ωB97X-D3(BJ) run on gaseous MnCp(CO)(PH3)⁻, doublet, anion of: carbonyl(cyclopentadienyl)(phosphine)manganese finished: Hirshfeld charge on the Mn atom = -0.12 e, Hirshfeld charge on the cyclopentadienyl ligand = -0.38 e, Hirshfeld charge on the carbonyl ligand = -0.41 e, Hirshfeld charge on the phosphine ligand = -0.10 e, Hirshfeld spin population on the Mn atom = 1.22, Hirshfeld spin population on the cyclopentadienyl ligand = 0.04
ωB97X-D3(BJ) run on gaseous MnCp(CO)2(NCMe)⁺, doublet, cation of: (acetonitrile)dicarbonyl(cyclopentadienyl)manganese finished: Hirshfeld charge on the Mn atom = 0.15 e, Hirshfeld charge on the cyclopentadienyl ligand = 0.30 e, Hirshfeld charge on each carbonyl ligand = 0.12 e, Hirshfeld charge on the acetonitrile ligand = 0.32 e, Hirshfeld spin population on the Mn atom = 0.95, Hirshfeld spin population on the cyclopentadienyl ligand = 0.01